compound & case & method & remark & result \\
\hline
amorphous MoO3 with 4.1 OH per nm² (a model of molybdenum's native oxide) & reaction O-H* + Hf(NMe2)4 → O-Hf(NMe2)3* + HNMe2 (Hf(NMe2)4 = tetrakis(dimethylamido)hafnium) at a full inhibitor layer of (dimethylamino)trimethylsilane (bound by SiMe3(NMe2) + H* → SiC3H9* + C2H7N; 2.7 per nm²), 1.46 nm² cell & r2SCAN+rVV10 & not checked against measurements; a surface atom is drawn up, over an unknown barrier; from a constrained structure, not a true saddle; may be too low, as electrons probably enter the slab's coarsely sampled conduction band; one patch of a glass that a learned potential made; the top may be a constrained point on the way into the layer & transition-state energy (relative to the separated reactants) -0.11 eV \\
Rh(CH2CHCH2)2 adsorbed on Rh(111) precovered with 5.7 CO per nm² & 1.57 nm² cell & rev-vdW-DF2 & this method missed its lab check on clean surfaces & formation energy (against Rh(s), CH4(g) and H2(g)) 4.77 eV \\
amorphous phase of In-Ga-Zn-O with 5:1:6 cation stoichiometry & Zn atom (bonded to 4 O at 1.97 to 2.05 Å) (the lower in coupling of 2 such), defect-free, melt-quenched sample 1 & r²SCAN & such values missed their lab check; a learned potential made the glass & quadrupole coupling C_Q of ⁶⁷Zn -18.3 MHz; field-gradient asymmetry η 0.74 \\
O-vacancy center (2 adjacent O exchanged for 2 N) near the interface in model 2 of the all-amorphous SiO2-on-InGaZnO4 heterostructure & 1.3 Å from interface 2 on the amorphous InGaZnO4 side & HSE06 & one site in one model & net spin moment (charge state +1) 1 μB; largest Hirshfeld spin of one atom, on N (charge state +1) 0.83 μB \\
ring opening of adsorbed cyclo[CCHCHCHCH] to CHCHCHCCH* on Ru(10-11) & - & rev-vdW-DF2 & not checked against measurements & reaction energy (each species adsorbed separately) -0.46 eV \\
HF attack on a GeHF2-SiH3 cluster representing SiGe with Ge–Si bond rupture in aqueous medium & direct mechanism with no adduct intermediate, 3 additional explicit waters, etchant concentration 1 mol/L & B3LYP-D4/C-PCM & this method missed its lab check; ωB97M-V's barriers for Ge and SiGe are far above those from measured etch rates & Gibbs energy rise at 25 °C (between the two points that set ωB97M-V's barrier) 195.5 kJ/mol \\
gaseous SnCl4(PMe3) & - & PBE0-D3(BJ) & - & shortest Sn-Cl distance (centre to ligand) 2.335 Å; longest Sn-Cl distance (centre to ligand) 2.368 Å; Sn-P distance (centre to ligand) 2.616 Å; intrinsic atomic orbital charge on the central Sn 1.15 e; Bader charge on the central Sn 2.00 e \\
bare molybdenum(110) & reaction C6H6N* + H2 → aniline + H* at a full inhibitor layer of aniline (bound by aniline → C6H6N* + ½ H2; 2.6 per nm²), cell footprint 1.54 nm², gas pressure set to 10 Pa & transition-state theory on optB88-vdW//r2SCAN+rVV10 & r2SCAN+rVV10 missed its lab check on layers' densities and losses; a higher saddle may lie on the way; the loss may only thin the layer & log10 of the net rate per site in s⁻¹, ignoring competing reactions (150 °C) -17.5; log10 of the net rate per site in s⁻¹, ignoring competing reactions (250 °C) -12.5; log10 of the net rate per site in s⁻¹, ignoring competing reactions (350 °C) -9.1; log10 of the net rate per site in s⁻¹, ignoring competing reactions (450 °C) -6.8 \\